Computed values

| crystal | symmetry | case | functional | remark | calculated bandgap energy [eV] |
|---|---|---|---|---|---|
| IrCo3Ni2 | P3m1 | (11-20) surface, 5.1 Å film | DFT (LDA) | - | 0.00 |
| monoclinic In2Al5GaSe4S4 | Cm | - | B3LYP | - | 2.36 |
| monoclinic Mg4TeS3 | Cm | - | DFT (PBEsol) | - | 1.82 |
| monoclinic magnesium tin lead selenide MgSn2Pb2Se5 | Cm | - | DFT (PBEsol) | doubtful: the gap is so narrow that the bands may be crossed or inverted | 0.14 |
| tetragonal Pt-Cu compound PtCu2 | I4_1/amd | (001) facet, slab thickness = 11.1 Å | HSE12s | - | 0.00 |
| monoclinic hafnium molybdenum carbide Hf2Mo2C3 | C2/m | (001) facet, slab thickness = 10.4 Å | PBEsol+DMFT | - | 0.00 |
| W-Mo compound W5Mo4 | - | film, in (100) orientation,, roughly 9 angstroms thick | BLYP | - | 0.00 |
| rhombohedral In3Ga2P4Sb | R3m | (11-20) facet, slab thickness = 8.2 Å | N12-SX | - | 1.77 |